hexagonal zinc selenide, +3% biaxial (0001) strain at constant perpendicular cell length | DFT (PBEsol) | mean nearest-neighbour distance: 2.477 Å | shortest Zn–X distance (X in the first shell): 2.477 Å | distance from Zn to its farthest first-shell neighbor: 2.496 Å